First-principles data

- AlSbO4 (P3221): SevenNet-l3i5+D3(BJ) (machine-learned potential) energy of formation -1.9 eV per atom
- Mg3Cd5O8 (Pm): MACE-MPA-0 (machine-learned potential) energy of formation -1.7 eV per atom
- In3P2As (Pmn2_1): r²SCAN energy of formation -0.4 eV per atom
- CuAu2In3 (P3m1): r²SCAN (remark: doubtful: it includes the strain energy of another functional's geometry) energy of formation 0.0 eV per atom